Calculated properties

Calculations on Pt solute atom at an Au lattice site, coherent TB on (111), in Au [Fm-3m] with r2SCAN (VASP) (remark: not checked against measurements) yield a segregation energy at the site closest to the fault plane (negative = bound) of 0.037 eV and a segregation energy at the lowest-energy site near the fault (negative = bound) of 0.023 eV.
With HSE06 on r2SCAN geometries (VASP), we obtain for interstitial hydrogen at an intrinsic stacking fault on the (111) plane of C [Fd-3m] (q = +1) (remark: not checked against measurements; a relaxation didn't converge) a ΔE_seg, most favourable site in the fault, negative values favouring segregation of -0.187 eV.
Calculations on Cr solute atom at an Ru lattice site, coherent TB on (111), in Ru [Fm-3m] with RPBE on r2SCAN geometries (remark: not checked against measurements; the reference site may not be converged; this method finds another magnetic state) yield a segregation energy at the site closest to the fault plane (negative = bound) of -0.142 eV and a fault segregation energy on the r2SCAN ground-state site near the fault, not the most stable site in this method, negative means binding of -0.021 eV.
With DFT-r2SCAN, we obtain for Ge on Hf's site at the I2 stacking fault on (0001) in Hf [P63/mmc] (remark: not checked against measurements) a segregation energy at the site closest to the fault plane (negative = bound) of -0.367 eV.
With PBEsol on rescaled r2SCAN geometries (VASP), we obtain for Be solute atom at an B lattice site, coherent TB on (111), in BP [F-43m] (rotation twin, q = -1) (remark: not checked against measurements; uncertain by about 0.005 eV from the potential step across the fault) a dopant segregation energy at the site closest to the fault plane, taken from the side of the polar fault with the lower dopant energy, negative values meaning segregation is favored of -0.025 eV and a minimum segregation energy over sites near the planar fault, for the side of the polar fault on which the defect has the lower energy, negative if bound to the fault of -0.050 eV.
Calculations on Ga in place of one Al atom in the top plane of the Al-terminated NiAl(100) surface with RPBE on rescaled rev-vdW-DF2 geometries (remark: the same calculation in rev-vdW-DF2 missed its lab check on pure metals) yield an energy of the impurity at this site relative to the same kind of site 5.7 Å deep (negative means more stable here) of -0.51 eV.
Calculations on substitutional Sc on the Al site at the (111) intrinsic stacking fault in AlN [F-43m] (q = 0) with HSE06 on r2SCAN geometries (VASP) (remark: not checked against measurements) yield a segregation energy at the site closest to the fault plane (negative = bound) of -0.056 eV and a segregation energy at the lowest-energy site near the fault (negative = bound) of -0.092 eV.
With RPBE on r2SCAN geometries, we obtain for Ti-site Ta at the energy barrier top for 1/3[-12-10] shear on (10-10) in Ti [P6_3/mmc] (remark: not checked against measurements) a segregation energy at the site closest to the fault plane (negative = bound) of -0.169 eV.
With r2SCAN+rVV10 on rescaled rev-vdW-DF2 geometries, we obtain for the Ge_Si defect 2.1 Å beneath the Sc-terminated (010) surface of ScSi (axis convention c < a < b) (remark: the same calculation in rev-vdW-DF2 missed its lab check on pure metals; run without spin, though it may be magnetic; reference state: run without spin, though it may be magnetic) an energy of the impurity at this site relative to the same kind of site 5.4 Å deep (negative means more stable here) of 0.00 eV.
With PBEsol on rescaled r2SCAN geometries (VASP), we obtain for the hydrogen interstitial at the (0001)-plane quadruple Shockley fault (4SSF) with stacking sequence (4,4) in SiC [P6_3mc] (4H stacking, Zhdanov indices ordered towards the Si face, total charge +1 e) (remark: not checked against measurements; a relaxation didn't converge; uncertain by about 0.01 eV from the potential step across the fault) a segregation energy E_fault − E_far for the lowest site near the polar fault's middle, with E_far taken on the side where the guest's energy is lower of 0.067 eV.
Calculations on V replacing Pt at the peak of the γ-surface path for a 1/6[11-2] displacement on (111) in Pt [Fm-3m] with RPBE on r2SCAN geometries (remark: not checked against measurements; the reference site may not be converged; this method finds another magnetic state) yield a segregation energy at the site closest to the fault plane (negative = bound) of 0.021 eV and a segregation energy at the lowest-energy site near the fault (negative = bound) of -0.041 eV.
With PBEsol on rescaled r2SCAN geometries (VASP), we obtain for Mg solute atom at an Ag lattice site, coherent TB on (111), in Ag [Fm-3m] (remark: not checked against measurements) a segregation energy at the site closest to the fault plane (negative = bound) of -0.015 eV.
Calculations on substitutional Al on a top-layer N site of the TiN(100) surface (relaxed Al position: off-site) with r2SCAN+rVV10 on rescaled rev-vdW-DF2 geometries (remark: the same calculation in rev-vdW-DF2 missed its lab check on pure metals; reference state: run without spin, though it may be magnetic) yield an energy of the impurity at this site relative to the same kind of site 4.3 Å deep (negative means more stable here) of -5.61 eV.
With HSE06 on r2SCAN geometries (VASP), we obtain for sodium interstitial at the I2 intrinsic stacking fault on the (0001) plane in CdSe [P6_3mc] (q = +1) (remark: not checked against measurements; uncertain by about 0.01 eV from the potential step across the fault) a minimum segregation energy over sites in the planar fault, for the side of the polar fault on which the defect has the lower energy, negative if bound to the fault of 0.274 eV and a minimum segregation energy over sites near the planar fault, for the side of the polar fault on which the defect has the lower energy, negative if bound to the fault of -0.001 eV.